Formula & System & Functional & Remark & Result \\
\hline
a free-standing (011) film of 8 cation layers cut from polar orthorhombic (Pca21) ZrO2 & polar axis c, at +3% biaxial strain, bare, faces named by its polarization as cut & r2SCAN+rVV10 & not checked against measurements; the film left that phase as it relaxed, and what it became depends on the search & mean bond length of O bound to 3 cations (at the polarization's negative face) 2.19 Å; mean Bader charge of O bound to 3 cations (at the polarization's negative face) -1.32 e \\
free-standing HfO$_{2}$ slab (parent phase: polar orthorhombic Pca21, orientation: (101), cation layers: 8) & polar axis c, with 3 H2O taken up on each face per 36 Å² cell & r2SCAN+rVV10 & not checked against measurements; it may have no barrier to the lower form; only metastable & mean bond length of O bound to 3 cations (at the polarization's negative face) 2.09 Å; mean Bader charge of O bound to 3 cations (at the polarization's negative face) -1.31 e; mean bond length of OH bound to 1 cation (at the polarization's negative face) 2.06 Å; mean Bader charge of OH bound to 1 cation (at the polarization's negative face) -0.67 e; mean bond length of OH bound to 2 cations (at the polarization's negative face) 2.15 Å; mean Bader charge of OH bound to 2 cations (at the polarization's negative face) -0.68 e \\
free-standing Hf$_{0.5}$Zr$_{0.5}$O$_{2}$ slab (parent phase: polar orthorhombic Pca21, orientation: (111), cation layers: 3) & polar axis c, Hf and Zr in alternate planes, with 4 × (O replaced by 2 F) on each face per 45 Å² cell & r2SCAN+rVV10 & not checked against measurements; it may have no barrier to the lower form; only metastable & mean bond length of O bound to 3 cations (at the polarization's positive face) 2.11 Å; mean Bader charge of O bound to 3 cations (at the polarization's positive face) -1.30 e; mean bond length of O bound to 4 cations (at the polarization's positive face) 2.20 Å; mean Bader charge of O bound to 4 cations (at the polarization's positive face) -1.34 e \\